First-principles data

- (10-11) HfZr2O3 surface (space group No. 189): DFT (r2SCAN) surface energy per unit area 1.7 J/m2
- SnO2 (space group C2/m): DFT (r2SCAN) formation energy from the elements -1.8 eV atom⁻¹; vs measured: SnO2 (cassiterite, P42/mnm): formation enthalpy = -581 kJ/mol (298 K)
- Ge2Te3 (space group No. 166): DFT (r2SCAN) formation energy from the elements 0.0 eV atom⁻¹
- HgP2 (space group No. 33), temperature: 300: Boltzmann equation in r²SCAN+rVV10 average κL at 300 K (BTE, r2SCAN) 2.12 W m⁻¹ K⁻¹, minimum principal component of κph(300 K) from the BTE at the r²SCAN level 1.48 W m⁻¹ K⁻¹, ratio of maximum to minimum directional lattice thermal conductivity at 300 K from the Boltzmann transport equation with the r2SCAN functional 1.80, mean fractional phonon linewidth at T = 300 K from r²SCAN Boltzmann transport calculations 1.98 %, fraction of the phonon thermal conductivity carried by interband tunneling at 300 K (r2SCAN BTE) 2.87 %
- AcTe2S (space group No. 63): r²SCAN+rVV10 shear modulus μ 27 GPa, E-modulus 67 GPa
- Sr2MgCdSn4O12 (space group No. 146): hybrid DFT (HSE06) formation energy from the elements -2.0 eV atom⁻¹
- ThMgNi4 (space group No. 216): DFT (r2SCAN) avg. imaginary dielectric constant from band-to-band transitions (800–2500 nm) 52.9, spectrally averaged (700–1350 nm) volume-normalised absorption of a small nanosphere in water 4.7 μm² per μm³, spectrally averaged (400–700 nm) volume-normalised absorption of a small nanosphere in water 15.3 μm² per μm³
- Ba3LaO4 (space group C2/m): DFT (r2SCAN) electrical resistivity of a square nanowire 8 nm wide at 300 K (r2SCAN, with any SOC correction) 58.9 micro-ohm cm, electron Drude lifetime τD at T = 300 K from r2SCAN, with spin–orbit correction if any 11.9 fs, Ziman resistivity ρe-ph at T = 77 K (r²SCAN plus SOC correction, if any) 4.10 micro-ohm cm, Drude plasma frequency from r2SCAN, SOC-corrected where applicable 3.52 eV, temperature coefficient of the phonon-limited resistivity at 300 K (r2SCAN, with any spin-orbit correction) 0.385 % per K, resistivity anisotropy ρ_max/ρ_min 1.19
- V3BeN (space group Cmcm): DFT (r2SCAN) magnetization M 0.0 μB per atom
- SrPdH4 (space group No. 15): r²SCAN+rVV10 mass per unit volume 4.60 g/cm^3, energy relative to the most stable decomposition products 22 meV atom⁻¹, cohesive energy of the solid 3.10 eV atom⁻¹
- V3Os5CuGe (space group No. 160): DFT (r2SCAN) mass per unit volume 15.33 g/cm^3, cohesive energy of the solid 6.41 eV atom⁻¹, density of states at the Fermi energy 0.27 per eV per atom
- PbRe2O8 (space group No. 147): DFT (r2SCAN) shear modulus μ 11 GPa, E-modulus 27 GPa